First-principles data

PW91 gives a (0001) slab of Mn3Sn (#194) (thickness t = 8.5 Å) a mean density of states in a window of roughly ±0.2 eV centred on E_F of 0.986 states/eV per atom, a spin polarisation of the electronic states near the Fermi level of -5.26 % and a largest on-site spin moment of 2.975 μ_B. DFT-r2SCAN gives a (100) slab of η2-AlCu (#12) (thickness t = 6.0 Å) (remark: doubtful) a mean density of states in a window of roughly ±0.2 eV centred on E_F of 0.352 states/eV per atom.